Simulation summary

Within r²SCAN+rVV10, the reaction NH2* + benzaldehyde → N=C7H6* + H2O on amorphous Si3N4 with surface densities of 4.3 NH2 and 4.3 NH per nm² (1.16 nm² periodic slab model) (remark: its edge-sharing tetrahedra may be unusually reactive; one patch of a glass that a learned potential made; the slab has a lower form) is found to have a newly formed C-N bond length in the product of 1.27 Å.